DFT results

chalcopyrite ZnSiP2, substitutional lead on the zinc site (PbZn), 1 out of 8 by hybrid DFT (HSE06) -> computed occupied-unoccupied gap 0.000 eV, highest spin magnetic moment among all atomic sites 0.000 μB
trigonal Pb2 Se1 Sn1 Te2 [P3m1], neutral tellurium self-interstitial (Te_{i}), calculated in a cell of 24 atoms by DFT (PBEsol) -> computed occupied-unoccupied gap 0.000 eV